{"compound": "monoclinic C12H9I2N3Pb", "space_group": "Cc, No. 9", "method": "r2SCAN+rVV10", "bulk/shear modulus ratio": 3.37, "speed of sound (longitudinal) [km/s]": 2.40, "shear wave velocity [km/s]": 1.11, "average sound velocity [km/s]": 1.25, "Debye characteristic temperature [K]": 158, "lower limit of lattice thermal conductivity [W/m-K]": 0.46}
{"compound": "monoclinic La2NiSn3", "space_group": "Cm, No. 8", "method": "r2SCAN", "DOS(E_F) (with SOC) [per eV per atom]": 0.43}
{"compound": "rossite (CaV2O6·4H2O)", "method": "r2SCAN shifted to the HSE06 gap", "n(589 nm) at 4° from the a axis": 1.78, "refractive index at 54° from [001] at a wavelength of 589 nm": 1.84, "refractive index at 40° from [001] at a wavelength of 589 nm": 1.92}
{"compound": "CsLiTeI6", "space_group": "P312", "method": "r2SCAN+rVV10", "EFG asymmetry parameter η at the Te site": 0.00, "main component V_zz of the EFG tensor at I [×10²¹ V/m²]": 61.2, "EFG asymmetry parameter η at the I site": 0.17, "I quadrupolar coupling constant C_Q (absolute value) [MHz]": 1018, "highest I NQR frequency [MHz]": 304}
{"compound": "rhombohedral KBOC", "space_group": "R3m, No. 160", "method": "r2SCAN", "per-atom electron population of the occupied K(3p) states": 6.0, "occupied K 3p band centre relative to the VBM [eV]": -10.98, "per-atom electron population of the occupied B(2p) states": 1.1, "occupied B 2p band centre relative to the VBM [eV]": -5.44, "per-atom electron population of the occupied O(2p) states": 4.9, "occupied O 2p band centre relative to the VBM [eV]": -3.28}
{"compound": "monoclinic Sr3PdGa10O20", "space_group": "C2/m, No. 12", "method": "r2SCAN", "electron effective mass along b [m₀]": 18}
{"compound": "monoclinic Rb2K3AgBr6", "space_group": "C2/m, No. 12", "method": "r2SCAN+rVV10", "atomic volume [A^3/atom]": 34}
{"compound": "triclinic C35H30BrFN4O4", "space_group": "P1, No. 1", "method": "r2SCAN+rVV10 shifted to the HSE06 gap", "direct-transition absorption onset at α = 1 × 10⁴ cm⁻¹ [eV]": 3.25, "calculated offset of the absorption onset above the band gap [eV]": 0.00, "direct-transition absorption onset at α = 10 × 10⁴ cm⁻¹ [eV]": 3.31, "coefficient of direct absorption for 589 nm light [per μm]": 0.00, "ideal solar conversion efficiency of a 0.5 micron thick PV cell without phonon-assisted absorption [%]": 2.1}
{"compound": "hexagonal LiHg3", "space_group": "P6_3/mmc, No. 194", "method": "r2SCAN", "atomic volume [A^3/atom]": 21}
{"compound": "SrNi3Ir2", "space_group": "Cmcm", "method": "r2SCAN", "total magnetic moment per atom [μB per atom]": 0.3}
{"compound": "hexagonal La5Sn3As", "space_group": "P6_3/mcm, No. 193", "method": "r2SCAN", "bulk modulus K [GPa]": 53}
{"compound": "rhombohedral In2GaNpBr6", "space_group": "R3, No. 146", "method": "r2SCAN+rVV10", "E_form [eV atom⁻¹]": -1.1}